Computed values

[DFT (r2SCAN)] LiNbOsGe (F-43m): low-frequency dielectric constant = 40.4